Calculated properties

Compound & Symmetry & Functional & ω$_{log}$ [meV] & London magnetic penetration depth of the defect-free crystal [nm] & ξ$_{clean}$ [nm] & Spread of SC gap Δ(k) over the FS [%] & λ⟨ω²⟩ [meV²] \\
\hline
P1 Pd2 Ra1 & #129 & GGA-PBEsol & 10.4 & 77 & 455 & 100 & 134 \\